[DFT (LDA)] ordered CoPSe₀.₂₅S₀.₇₅ (space group No. 146) (remark: doubtful: it includes the strain energy of another functional's geometry): excess enthalpy over a mechanical mixture of P213 CoPS and P213 CoPSe = 13.09 meV/atom
[r²SCAN+rVV10] ordered CoPSe₀.₅S₀.₅ (space group No. 4): excess enthalpy over a mechanical mixture of P213 CoPS and P213 CoPSe = 14.82 meV/atom